Calculated properties

r²SCAN+rVV10 gives the (131) facet of LaAg₂Bi₂ [Cmcm] a γ_surf of 0.87 J/m^2. r2SCAN predicts that the (112) facet of CePdPtGe₂ [P4/nmm] has a γ_surf of 1.14 J/m^2. r2SCAN gives the (101) facet of Zr₂Zn [I4/mmm] a γ_surf of 1.84 J/m^2. r2SCAN predicts that the (001) facet of NdAu₃In₃ [Pmmn] has a γ_surf of 0.82 J/m^2. r2SCAN predicts that the (111) facet of Sc₂Ni₆B [Fm3̄m] has a γ_surf of 1.75 J/m^2. r2SCAN gives the (111) facet of Li₂BiSe₃ [P1̄] (remark: perhaps lowered by a distortion) a γ_surf of 0.28 J/m^2. r2SCAN predicts that the (110) facet of CaLaAlO₄ [I4mm] has a γ_surf of 1.36 J/m^2. r2SCAN predicts that the (001) facet of Ag₂HgGeSe₄ [I4̄2m] has a γ_surf of 0.22 J/m^2. r2SCAN predicts that the (111) facet of W₂Co₂₁B₆ [Fm3̄m] has a γ_surf of 2.74 J/m^2. r2SCAN gives the (110) facet of Sc₂OsAu [Fm3̄m] a γ_surf of 1.56 J/m^2. r²SCAN+rVV10 predicts that the (111) surface of ZnSO4·H2O [C2/c] has a γ_surf of 0.58 J/m^2. r2SCAN gives the (013) surface of Y6Ir5 [Immm] a γ_surf of 1.38 J/m^2. r2SCAN gives the (10-11) surface of K3I2Br [P-3m1] a γ_surf of 0.19 J/m^2. r2SCAN gives the (100) facet of NiGaSn [Pnma] (no spin) a γ_surf of 0.91 J/m^2. PBEsol predicts that the (011̄2) facet of Fe₃Sn₂ [R3̄m] has a γ_surf of 1.50 J/m^2. r2SCAN gives the (110) facet of YZr₄N₄ [I4/m] a γ_surf of 1.91 J/m^2. r2SCAN predicts that the (111̄) facet of NiAs₂ [C2/c] (no spin) has a γ_surf of 1.03 J/m^2. r2SCAN predicts that the (023) facet of Pt₄Si [Pbcm] has a γ_surf of 1.39 J/m^2. r2SCAN gives the (012) facet of Li₃MoO₄ [Pmmn] a γ_surf of 0.48 J/m^2. r2SCAN predicts that the (010) facet of Hg₂ZnS₃ [Cmc2₁] has a γ_surf of 0.29 J/m^2. r2SCAN gives the (211) facet of Rb₂HgSnSe₄ [I4̄2m] a γ_surf of 0.32 J/m^2. r2SCAN predicts that the (101̄7) facet of Zr₃TiFe₈ [R3m] has a γ_surf of 2.48 J/m^2. r²SCAN+rVV10 gives the (110) facet of chalcopyrite MgGeAs₂ a γ_surf of 0.79 J/m^2. r2SCAN gives the (10-1) surface of K3Ca2SbO6 [C2/m] a γ_surf of 0.59 J/m^2. r²SCAN+U predicts that the (121) surface of MnFe2O4 [Imma] (remark: may be polar) has a γ_surf of 1.17 J/m^2. r2SCAN gives the (001) surface of PbVO3 [P4mm] (remark: may be polar) a γ_surf of 0.66 J/m^2. r2SCAN gives the (001) surface of LaTi6O12 [C2/m] a γ_surf of 0.76 J/m^2. r2SCAN predicts that the (201) facet of YCoSn [Pnma] has a γ_surf of 1.32 J/m^2. r²SCAN+U gives the (011̄1) facet of Ca₂MnF₆ [P3̄m1] a γ_surf of 0.46 J/m^2. r2SCAN gives the (100) surface of MnNi2 [P4/mmm] a γ_surf of 2.35 J/m^2. r2SCAN gives the (021) facet of orthorhombic Ti₂NbAl a γ_surf of 2.32 J/m^2. r2SCAN gives the (114) facet of CuAuSn [I4/mmm] a γ_surf of 0.86 J/m^2.